DFT results

r2SCAN+rVV10//rev-vdW-DF2 gives the elementary reaction Ti(CH3)Cl3* → Ti(CH2)Cl3* + H* on the Si-terminated (111) surface of C54-phase TiSi2 at a preadsorbed I coverage of 5.9 nm⁻² (supercell area of 1.36 nm²) (remark: the same calculation in rev-vdW-DF2 missed its lab check on clean surfaces' barriers; an adsorbed state may be short-lived; the layer has a lower arrangement that the search missed; the surface itself rearranges) an activation barrier relative to the adsorbed reactant of 1.92 eV.